Task: estimate the r²SCAN result for L-antimony(III) oxyfluoride.
Answer: density ρ 5.13 g/cm³, signed distance to the hull of all other phases (positive above) -8 meV/atom and E_coh 4.00 eV per atom

Q: What does r²SCAN give for monoclinic Sr3H2(BH4)2F2 (C2/m)?
A: The density ρ is 2.95 g/cm³ and the E_coh is 3.67 eV per atom.

Task: estimate the r2SCAN+rVV10 result for tetragonal MgMo4B4 (P-4m2).
Answer: density ρ 7.48 g/cm³, signed distance to the hull of all other phases (positive above) 56 meV/atom, E_coh 6.09 eV per atom and total DOS at the Fermi energy 0.34 per eV per atom

Q: What does optB86b-vdW give for PtTe (R-3m)?
A: The density ρ is 11.57 g/cm³, the signed distance to the hull of all other phases (positive above) is 0 meV/atom and the total DOS at the Fermi energy is 0.51 per eV per atom.

Q: What does r2SCAN+D4 give for rhombohedral Te4O9 (R-3)?
A: The density ρ is 5.92 g/cm³ and the signed distance to the hull of all other phases (positive above) is -6 meV/atom.
When it is measured, the density is 5.9 g/cm³ (single crystal).

Task: estimate the PBE result for trigonal BaTi3S6 (P-31m).
Answer: density ρ 3.31 g/cm³, signed distance to the hull of all other phases (positive above) 4 meV/atom, E_coh 5.19 eV per atom and total DOS at the Fermi energy 0.55 per eV per atom

Task: estimate the r2SCAN+rVV10 result for cubic LiPtAl2 (Fm-3m).
Answer: density ρ 7.74 g/cm³, signed distance to the hull of all other phases (positive above) -28 meV/atom, E_coh 4.67 eV per atom and total DOS at the Fermi energy 0.23 per eV per atom

Task: estimate the r²SCAN result for orthorhombic LuPt (Cmcm).
Answer: density ρ 14.80 g/cm³, signed distance to the hull of all other phases (positive above) 11 meV/atom, E_coh 6.37 eV per atom and total DOS at the Fermi energy 0.63 per eV per atom

Q: What does r²SCAN give for Na2ThAs2 (P-3m1)?
A: The density ρ is 5.39 g/cm³, the signed distance to the hull of all other phases (positive above) is -34 meV/atom and the E_coh is 3.82 eV per atom.

Q: What does r²SCAN give for cubic Sc3SnN (Pm-3m)?
A: The density ρ is 5.06 g/cm³, the signed distance to the hull of all other phases (positive above) is -10 meV/atom, the E_coh is 5.32 eV per atom and the total DOS at the Fermi energy is 0.57 per eV per atom.

Task: estimate the rev-vdW-DF2 result for rhombohedral Ca2CdBr6 (R-3).
Answer: density ρ 3.98 g/cm³ and signed distance to the hull of all other phases (positive above) 10 meV/atom

Q: What does r2SCAN+rVV10 give for tetragonal KIr2P2 (I4/mmm)?
A: The density ρ is 8.14 g/cm³, the E_coh is 5.35 eV per atom and the total DOS at the Fermi energy is 0.22 per eV per atom.

Task: estimate the r2SCAN+rVV10 result for monoclinic HfGeS4 (C2/m).
Answer: density ρ 4.52 g/cm³, signed distance to the hull of all other phases (positive above) 80 meV/atom and E_coh 4.86 eV per atom

Task: estimate the r2SCAN+rVV10 result for TlHgAsS3 (Cmce).
Answer: density ρ 6.36 g/cm³, signed distance to the hull of all other phases (positive above) 1 meV/atom and E_coh 2.86 eV per atom
In the lab, TlHgAsS3 (christite, P21/c) shows a density of 6.2 g/cm³ (directly measured, synthetic sample).

Q: What does r2SCAN+rVV10 give for orthorhombic Th2PtSi3 (Imm2)?
A: The density ρ is 9.91 g/cm³, the E_coh is 6.62 eV per atom and the total DOS at the Fermi energy is 0.34 per eV per atom.

Task: estimate the r2SCAN+rVV10 result for KNa3Th2P4 (P-3m1).
Answer: density ρ 4.42 g/cm³, signed distance to the hull of all other phases (positive above) 37 meV/atom and E_coh 4.10 eV per atom

Task: estimate the r²SCAN result for CuAl2-type iron digermanide.
Answer: density ρ 7.77 g/cm³, signed distance to the hull of all other phases (positive above) 130 meV/atom, E_coh 4.05 eV per atom and total DOS at the Fermi energy 0.15 per eV per atom
In experiments on FeGe2 (I4/mcm), the density is 7.7 g/cm³ (tetragonal).

Q: What does r²SCAN give for monoclinic ScSbO4 (P2/c)?
A: The density ρ is 5.48 g/cm³ and the E_coh is 5.55 eV per atom.

Q: What does r2SCAN+rVV10 give for rhombohedral TlGa(BO3)2 (R-3)?
A: The density ρ is 6.60 g/cm³ and the E_coh is 5.60 eV per atom.

Q: What does r²SCAN give for orthorhombic SmPd2Au3 (Imm2)?
A: The density ρ is 14.13 g/cm³, the signed distance to the hull of all other phases (positive above) is -55 meV/atom and the total DOS at the Fermi energy is 0.20 per eV per atom.

Q: What does r²SCAN give for cubic Ir2AlSi (Fm-3m) (NM calculation)?
A: The density ρ is 13.71 g/cm³, the E_coh is 6.21 eV per atom and the total DOS at the Fermi energy is 1.305 per eV per atom.

Q: What does r²SCAN give for LiOH·H2O (C2/m)?
A: The density ρ is 1.55 g/cm³, the signed distance to the hull of all other phases (positive above) is -18 meV/atom and the E_coh is 3.74 eV per atom.
In experiments on it, the density is 1.51 g/cm³ (monoclinic).

Task: estimate the r2SCAN+rVV10 result for NaErMgCl6 (C2).
Answer: density ρ 3.19 g/cm³

Task: estimate the r2SCAN+rVV10 result for cubic NiSn2 (Fm-3m).
Answer: density ρ 8.27 g/cm³, E_coh 4.11 eV per atom and total DOS at the Fermi energy 0.36 per eV per atom